HSE predicts that P-4m2 InGaP2(112) [zincblende (110)] on I-42d CdSiAs2(110), fit 3 (remark: not checked against measurements) has a band offset VBM(InGaP₂) − VBM(CdSiAs₂) of -0.20 eV and a band offset CBM(InGaP₂) − CBM(CdSiAs₂) of 0.13 eV.